Computed values

SnS-type GeSe monolayer, in a form with no polar shift, on its own relaxed lattice by DFT (LDA) (remark: not checked against measurements) → energy difference ΔE relative to the polar phase 17.48 meV per 4-atom cell
an SnS-type monolayer of SnSe, at +4% strain along the zigzag axis with the other axis held, in a form with no polar shift, on the polar form's lattice by DFT-r2SCAN (remark: not checked against measurements) → energy difference ΔE relative to the polar phase 167.64 meV per 4-atom cell
SnS-type GeS monolayer, at +1% biaxial strain, in a form with the polar displacement turned along the zigzag axis, on the polar form's lattice by DFT-PBEsol (remark: not checked against measurements) → energy difference ΔE relative to the polar phase 108.60 meV per 4-atom cell
an SnS-type monolayer of SnTe, at +2% biaxial strain, in a form with no polar shift, on the polar form's lattice by DFT (LDA) (remark: not checked against measurements) → energy difference ΔE relative to the polar phase 2.71 meV per 4-atom cell
2D SnS (monolayer, SnS prototype), at -2% strain along the zigzag axis with the other axis held, in a form with no polar shift, on the polar form's lattice by DFT-r2SCAN (remark: not checked against measurements) → energy difference ΔE relative to the polar phase 228.84 meV per 4-atom cell